Simulation summary

## Si, native silicon interstitial (Si_{i}), spin magnetic moments of 1 and 0 μB in charge states +1 and 0, respectively, metastable in charge state 0
DD-r2SCAN results
remark: one charge is never the lowest (negative U); one vibration describes it poorly; such barriers missed their lab check, and real ones can be far lower
Marcus capture barrier (electron capture at charge +1): 0.02 eV
Marcus capture barrier (hole capture at charge 0): 0.11 eV

## monoclinic HfO2, vacancy-silicon pair (Vac_{O}–Si_{Hf}), on O bonded to 3 Hf at 2.08 Å on average, magnetization 0 μB per cell at charge 0 and 1 μB per cell at charge -1
HSE06 results
remark: one vibration describes it poorly; the host also self-traps holes; from an extrapolated curve; such barriers missed their lab check, and real ones can be far lower
Marcus capture barrier (hole capture at charge -1): 1.90 eV

## zinc-blende GaAs (F-43m), interstitial W, net spin 2 μB at charge +2 and 1 μB at charge +1
HSE06 results
remark: such barriers missed their lab check, and real ones can be far lower
Marcus capture barrier (electron capture at charge +2): 0.71 eV
Marcus capture barrier (hole capture at charge +1): 0.13 eV

## zinc-blende CdTe (F-43m), Pd on Cd's site, net spin 2 μB at charge 0 and 1 μB at charge -1
r2SCAN results
remark: such barriers missed their lab check, and real ones can be far lower
Marcus capture barrier (electron capture at charge 0): 0.19 eV
Marcus capture barrier (hole capture at charge -1): 0.38 eV

## GaN, vacancy-magnesium pair (Vac_{Ga}–Mg_{Ga}), overall spin moment 3 μB when the defect charge is -1, 2 μB when it is -2
HSE06 results
remark: the spin is unsure; the pair isn't bound at some charges; such barriers missed their lab check, and real ones can be far lower
Marcus capture barrier (electron capture at charge -1): 0.54 eV

## alpha-quartz GeO2 (P3121, #152), sulfur substitutional on oxygen (S_{O}), spin magnetic moments of 0 and 1 μB in charge states +2 and +1, respectively, metastable in charge state +2
HSE06 results
remark: the same atoms are lower as another defect; a lower electronic state was found; other motions may carry the capture; the carrier changes its orbital on the way; one vibration describes it poorly; such barriers missed their lab check, and real ones can be far lower
Marcus capture barrier (electron capture at charge +2): 0.25 eV

## CuAu-I ordered InGaAs2 (P-4m2), Pd on Ga's site, net spin 1 μB at charge 0 and 0 μB at charge -1
r2SCAN results
remark: one charge would lose its carrier to a band; from an extrapolated curve; such barriers missed their lab check, and real ones can be far lower
Marcus capture barrier (electron capture at charge 0): 0.03 eV
classical capture barrier from the configuration-coordinate curves (hole capture at charge -1): 0.10 eV
Marcus capture barrier (hole capture at charge -1): 0.10 eV

## rutile SnO2 (P42/mnm), C on O's site, net spin 1 μB at charge +5 and 0 μB at charge +4, in a metastable form at charge +4
HISS results
remark: it has rearranged away from the named sites; one charge is never the lowest (negative U); the same atoms are lower as another defect; an unsure charge correction; such barriers missed their lab check, and real ones can be far lower
Marcus capture barrier (electron capture at charge +5): 0.21 eV
classical capture barrier from the configuration-coordinate curves (hole capture at charge +4): 0.14 eV
Marcus capture barrier (hole capture at charge +4): 0.25 eV

## antiferrodistortive SrTiO3, silver substitutional on titanium (Ag_{Ti}), overall spin moment 0 μB when the defect charge is +1, 1 μB when it is 0
HSE06 results
remark: the same atoms are lower as another defect; one charge is never the lowest (negative U); the carrier changes its orbital on the way; depends on the cell's size; may include a distortion of the host itself; such barriers missed their lab check, and real ones can be far lower
Marcus capture barrier (electron capture at charge +1): 0.41 eV
classical capture barrier from the configuration-coordinate curves (hole capture at charge 0): 0.00 eV
Marcus capture barrier (hole capture at charge 0): 0.00 eV

## monoclinic ZrO2 (P21/c), Sr on Zr's site, net spin 1 μB at charge -1 and 0 μB at charge -2
r2SCAN results
remark: one charge is never the lowest (negative U); from an extrapolated curve; such barriers missed their lab check, and real ones can be far lower
Marcus capture barrier (electron capture at charge -1): 1.36 eV

## beta-Ga2O3 (C2/m, #12), rhenium substitutional on gallium (Re_{Ga}), on Ga bonded to 6 O at 2.00 Å on average, magnetization 2 μB per cell at charge +2 and 3 μB per cell at charge +1
DD-r2SCAN results
remark: the carrier changes its orbital on the way; the host also self-traps holes; such barriers missed their lab check, and real ones can be far lower
Marcus capture barrier (hole capture at charge +1): 0.33 eV

## 4H-SiC (P63mc, #186), hydrogen-oxygen pair (H_{i}–O_{C}), cubic-like C lattice site (k), N↑ − N↓ = 1 at charge 0 and 0 at charge -1 (moments in μB), local-minimum but not lowest-energy structure at charge 0
DD-r2SCAN results
remark: one vibration describes it poorly; from an extrapolated curve; such barriers missed their lab check, and real ones can be far lower
Marcus capture barrier (electron capture at charge 0): 0.18 eV
Marcus capture barrier (hole capture at charge -1): 0.66 eV

## ordered Hf0.5Zr0.5O2 (Pc, #7), tantalum substitutional on hafnium (Ta_{Hf}), overall spin moment 0 μB when the defect charge is +1, 1 μB when it is 0
HSE06 results
remark: such barriers missed their lab check, and real ones can be far lower
Marcus capture barrier (electron capture at charge +1): 0.00 eV

## cubic In2O3, calcium substitutional on indium (Ca_{In}), on In bonded to 6 O at 2.18 Å on average, magnetization 1 μB per cell at charge 0 and 0 μB per cell at charge -1
DD-r2SCAN results
remark: the same atoms are lower as another defect; from an extrapolated curve; such barriers missed their lab check, and real ones can be far lower
Marcus capture barrier (electron capture at charge 0): 0.31 eV

## A-La2O3, carbon substitutional on oxygen (C_{O}), overall spin moment 2 μB when the defect charge is 0, 1 μB when it is -1
r2SCAN results
remark: the host also self-traps holes; such barriers missed their lab check, and real ones can be far lower
Marcus capture barrier (hole capture at charge -1): 0.93 eV

## alpha-Al2O3 (R-3c), Hg on Al's site, net spin 1 μB at charge 0 and 0 μB at charge -1
HSE06 results
remark: the carrier changes its orbital on the way; such barriers missed their lab check, and real ones can be far lower
Marcus capture barrier (hole capture at charge -1): 0.10 eV

## anatase (TiO2), cobalt substitutional on titanium (Co_{Ti}), spin magnetic moments of 3 and 2 μB in charge states +2 and +1, respectively, metastable in charge state +1
HSE06 results
remark: the same atoms are lower as another defect; the spin is unsure; the carrier changes its orbital on the way; such barriers missed their lab check, and real ones can be far lower
Marcus capture barrier (electron capture at charge +2): 1.37 eV

## InP, bismuth substitutional on indium (Bi_{In}), overall spin moment 0 μB when the defect charge is +2, 1 μB when it is +1
HSE06 results
remark: such barriers missed their lab check, and real ones can be far lower
Marcus capture barrier (electron capture at charge +2): 0.91 eV
classical capture barrier from the configuration-coordinate curves (hole capture at charge +1): 0.02 eV
Marcus capture barrier (hole capture at charge +1): 0.01 eV

## AlN, cobalt substitutional on aluminum (Co_{Al}), overall spin moment 4 μB when the defect charge is 0, 3 μB when it is -1
HISS results
remark: such barriers missed their lab check, and real ones can be far lower
Marcus capture barrier (hole capture at charge -1): 0.78 eV

## zinc-blende Si0.5Ge0.5, gold substitutional on silicon (Au_{Si}), ordered compound, not a random alloy, M_tot(q = 0) = 1 μB, M_tot(q = -1) = 0 μB
HISS results
remark: the spin is unsure; a lower electronic state was found; such barriers missed their lab check, and real ones can be far lower
Marcus capture barrier (electron capture at charge 0): 0.67 eV
Marcus capture barrier (hole capture at charge -1): 0.39 eV

## sinoite (Si2N2O), copper substitutional on silicon (Cu_{Si}), overall spin moment 3 μB when the defect charge is 0, 2 μB when it is -1
r2SCAN results
remark: such barriers missed their lab check, and real ones can be far lower
Marcus capture barrier (hole capture at charge -1): 0.06 eV

## Ge, oxygen-nitrogen pair (O_{i}–N_{Ge}), overall spin moment 1 μB when the defect charge is 0, 0 μB when it is -1
HISS results
remark: such barriers missed their lab check, and real ones can be far lower
Marcus capture barrier (electron capture at charge 0): 0.01 eV
Marcus capture barrier (hole capture at charge -1): 0.03 eV

## GaP, silver substitutional on gallium (Ag_{Ga}), overall spin moment 1 μB when the defect charge is -1, 0 μB when it is -2
HISS results
remark: such barriers missed their lab check, and real ones can be far lower
Marcus capture barrier (hole capture at charge -2): 1.05 eV

## β-Si3N4 (P63/m), Mg on Si's site next to Si on N's site, on the N site with 3 Si neighbours at a mean 1.74 Å, net spin 0 μB at charge -1 and 1 μB at charge -2, in a metastable form at charge -1
HISS results
remark: such barriers missed their lab check, and real ones can be far lower
Marcus capture barrier (electron capture at charge -1): 0.14 eV
Marcus capture barrier (hole capture at charge -2): 1.48 eV